First-principles data

Pt_i at the 1/2⟨110⟩ 60° dislocation in Pt (Fm-3m) (Burgers vector b = 1/2⟨110⟩, ξ = ⟨110⟩, glide on (111), linear defect density of 1 per 8.3 Å) was studied in PBEsol, where its distance from the dislocation core center to the most stable site equals 1.8 angstrom and its Voronoi excess volume of its most favourable core site before segregation equals 3.9 %.